Computed values

Pt2Pd2GeSi3 [#6]; r²SCAN (remark: doubtful: the average over energy may be far from the value at the Fermi level itself, and can even change the other way); near-Fermi-level density of states (DOS, window half-width ≈ 0.4 eV): 0.252 states/eV per atom
LiNbS3 [R3c]; HSE06@PBE; computed direct band gap: 1.874 eV
diamond-cubic Ge [Fd-3m], (111) surface, 16.4 Å film, hydrogen-capped; MACE-MPA-0 (machine-learned potential); surface formation energy with respect to the bulk and H2 molecules: 0.289 J/m²
SnSi2Ge3 [Imm2]; GGA-PBE; bulk modulus: 64 GPa
SrB6 [#221], (110)-oriented surface, film 5.9 angstroms in thickness; GGA-PBE; workfunction: 4.80 eV; vs experiment: SrB6 (Pm-3m): work function = 2.67 eV (thermionic emission)
Ag2O3 [#43], neutral silver vacancy, 30-atom supercell, O-rich conditions; GGA-PBEsol; defect formation energy: 3.73 eV
BiBr3 [C2/m]; r2SCAN+D3(BJ); heat of formation: -1.03 eV/atom; vs experiment: BiBr3 (P21/c): formation enthalpy = -276 kJ/mol (298 K)
gamma-InSe, two-dimensional crystal, 2-layer slab; PBEsol+D3(BJ); VBM depth below vacuum: 5.47 eV